First-principles data

ZnIn3AsS4 (P1) was studied in r2SCAN meta-GGA, where its atomic volume equals 26 A^3/atom.